Calculated properties

r²SCAN run on La2Pt4Sb3As in P-4m2 finished: DOS at E_F with SOC = 0.32 per eV per atom
r²SCAN run on Ir3TiLa2Si4 in P-4m2, #115 finished: DOS at E_F with SOC = 0.65 per eV per atom, cohesive energy E_c including the spin-orbit interaction = 6.00 eV/atom
r²SCAN run on Mo3Hf in Immm, #71 finished: DOS at E_F with SOC = 0.58 per eV per atom
r2SCAN+rVV10 run on Cs5BaI8 in I-4 finished: DOS at E_F with SOC = 0.73 per eV per atom
r2SCAN+rVV10 run on Bi3In2Mg2 in P-1, #2 finished: DOS at E_F with SOC = 0.30 per eV per atom
r²SCAN run on In2CuPt9 in P4/mmm, #123 finished: DOS at E_F with SOC = 1.00 per eV per atom
r²SCAN run on PtTi3C in Cmcm, #63 finished: DOS at E_F with SOC = 0.49 per eV per atom, cohesive energy E_c including the spin-orbit interaction = 6.24 eV/atom
r²SCAN run on Sn2Pd9Fe in P4/mmm, #123 finished: DOS at E_F with SOC = 0.46 per eV per atom
r²SCAN run on Au6In2Sb in P-3m1 finished: DOS at E_F with SOC = 0.38 per eV per atom
r²SCAN run on PdY4Te in Pnma, #62 finished: DOS at E_F with SOC = 0.60 per eV per atom
r²SCAN run on Au2Ru3Y8 in Cmmm, #65 finished: DOS at E_F with SOC = 0.64 per eV per atom
r²SCAN run on Ga3Zn4AuSr2 in P-4m2, #115 finished: DOS at E_F with SOC = 0.47 per eV per atom